Computed values

hexagonal palladium silicide was studied in PBE, where its energy of formation equals -0.69 eV per atom. Experiment gives it a formation enthalpy of -240 kJ/mol, or -0.828 eV/atom (298 K).

Within r2SCAN+U, tetragonal BaCoGe2O6 [#87] is found to have an energy of formation of -2.06 eV per atom.

Within r2SCAN, hexagonal GdAgSn [#186] is found to have an energy of formation of -0.64 eV per atom.

Ca2Fe2O5 [Pmc21] was studied in r2SCAN+U, where its energy of formation equals -2.43 eV per atom. Measurements on Ca2Fe2O5 (Pnma) find a formation enthalpy of -2124.2 kJ/mol, or -2.4462 eV/atom (298 K).

Within r2SCAN, tetragonal Ba2ZrReO6 [#123] is found to have an energy of formation of -2.95 eV per atom.

Within PBE, orthorhombic PdIrF8 [#44] is found to have an energy of formation of -1.32 eV per atom.

Within r2SCAN+rVV10, orthorhombic K2Ag2GeS4 [#70] is found to have an energy of formation of -0.80 eV per atom.

Within r2SCAN+U+rVV10, monoclinic MgMnO(BO3) [#14] is found to have an energy of formation of -2.61 eV per atom.

Within r2SCAN, rhombohedral K3W2Cl9 (potassium nonachloroditungstate(III)) [#146] is found to have an energy of formation of -1.54 eV per atom. Experiment gives K3W2Cl9 (P63/m) a formation enthalpy of -2355 kJ/mol, or -1.743 eV/atom (298 K, combustion and solution calorimetry).

Cs4PdPb4 [C2/c] was studied in r2SCAN, where its energy of formation equals -0.38 eV per atom.

Within r2SCAN, NaLiAu2Ge2 [Imm2] is found to have an energy of formation of -0.35 eV per atom.

Within r2SCAN, YAu2Zn [Fm-3m] is found to have an energy of formation of -0.66 eV per atom.

Within r2SCAN, tetragonal ScPt5Ge [#123] is found to have an energy of formation of -0.88 eV per atom.

Within r2SCAN+rVV10, BiF5 [I4/m] is found to have an energy of formation of -1.98 eV per atom.

monoclinic Li2MoO4 (lithium molybdate) [#4] was studied in PBE, where its energy of formation equals -2.17 eV per atom. In experiments on Li2MoO4 (hexagonal, R-3), the formation enthalpy is -1521 kJ/mol, or -2.252 eV/atom.

BiPO4 [P21/m] was studied in r2SCAN, where its energy of formation equals -2.09 eV per atom. In the lab, BiPO4 (monoclinic, P21/c) shows a formation enthalpy of -1173 kJ/mol, or -2.026 eV/atom.

tetragonal BaMnO4 (barium manganate) [#141] was studied in PBE, where its energy of formation equals -2.07 eV per atom. As measured, BaMnO4 (Pnma) has a formation enthalpy of -282 kcal/mol.

Within PBE, monoclinic Fe5F12 [#12] is found to have an energy of formation of -2.02 eV per atom.

Within HSE06, orthorhombic Rb2CoO3 [#67] is found to have an energy of formation of -1.29 eV per atom.

Na2ZnGeO4 [Pc] (no spin) was studied in r2SCAN, where its energy of formation equals -1.89 eV per atom.

hexagonal LaIr3Si2 [#191] was studied in r2SCAN, where its energy of formation equals -1.01 eV per atom.

Within r2SCAN, tetragonal MnRhN [#123] is found to have an energy of formation of -0.35 eV per atom.

Within r2SCAN+U, NaMnF4 [I41md] is found to have an energy of formation of -2.90 eV per atom.

Within r2SCAN, monoclinic Ti5Ni7Rh2In5 [#5] (no spin) is found to have an energy of formation of -0.42 eV per atom.